Simulation summary

| formula | symmetry | theory | electron mean free path at room temperature [nm] |
|---|---|---|---|
| Ti2PdSb3 | P-4m2 | phonons alone in r2SCAN, at 300 K | 3.5 |
| AlP4SiZn2 | I-42m | phonons alone in PBEsol, at 300 K | 5.8 |
| intermetallic SrMgPd | P-62m | phonons alone in PBEsol, at 300 K | 18.0 |
| KTi2Bi2H (potassium titanium bismuth hydride) | P4/mmm | phonons alone in PBEsol, at 300 K | 7.7 |
| CuSe | P4/nmm | phonons alone in PBEsol, at 300 K | 4.7 |
| LiBaAuSb2 | P4/nmm | phonons alone in PBEsol, at 300 K | 6.8 |
| NaSrHg2Pb2 | P-6m2 | phonons alone in PBEsol, at 300 K | 5.4 |
| intermetallic Co3Cu2Be2Al2 | I4/mmm | phonons alone in PBEsol, at 300 K | 34.2 |
| L1₁-ordered CuPt | - | phonons alone in PBEsol, at 300 K | 28.2 |
| B2OTi2 | R-3m | phonons alone in PBEsol, at 300 K | 10.1 |
| intermetallic NaBi | P4/mmm | phonons alone in PBEsol, at 300 K | 6.8 |
| intermetallic HfCuSn | P6_3mc | phonons alone in PBEsol, at 300 K | 7.4 |
| ThBeSi (thorium beryllium silicide) | P6_3/mmc | phonons alone in PBEsol, at 300 K | 30.6 |
| Sc3InO (scandium indium oxide) | Pm-3m | phonons alone in PBEsol, at 300 K | 5.8 |
| La2AlSi2 (lanthanum aluminum silicide) | Immm | phonons alone in PBEsol, at 300 K | 3.5 |
| N2SSc3 | P-3m1 | phonons alone in PBEsol, at 300 K | 14.4 |
| intermetallic AgAu | P4/nmm | phonons alone in PBEsol, at 300 K | 38.9 |
| NaTaWB6 (sodium tantalum tungsten boride) | R3m | phonons alone in PBEsol, at 300 K | 26.5 |
| TiO (titanium monoxide) | P-62m | phonons alone in PBEsol, at 300 K | 21.5 |
| RbSrAu2Sb2 | P-3m1 | phonons alone in PBEsol, at 300 K | 17.2 |
| CeHf3N4 | R-3m | phonons alone in PBEsol, at 300 K | 9.5 |
| intermetallic PdBi | P6_3/mmc | phonons alone in PBEsol, at 300 K | 9.5 |
| Cu3TiTe2S2 | Cmm2 | phonons alone in PBEsol, at 300 K | 3.5 |
| anti-rutile dititanium nitride | - | phonons alone in PBEsol, at 300 K | 6.5 |